[r2SCAN] LaAlSi2 in P-3m1, no. 164, (11-20) face, 10.4 Å film: work function = 3.57 eV
[optB88-vdW] La3RhNi2Sn3, film with its surfaces parallel to the (10-10) planes, about 13 Å thick (on the ordered crystal's own axes): work function = 2.95 eV